r2SCAN+D3(BJ) predicts that TiNbCN in P4/mmm, tetragonal has an E_f of -1.3 eV atom⁻¹. PET-OMAD-S (machine-learned potential) predicts that ordered Ta0.5Nb0.5Mo in Cmm2, orthorhombic has an E_f of 0.0 eV atom⁻¹. MS2 gives Ti3NbH8 in Pm-3m, cubic an E_f of -0.5 eV atom⁻¹. DFT-PBEsol gives NiRhAl2 in P4/mmm, tetragonal an E_f of -0.8 eV atom⁻¹.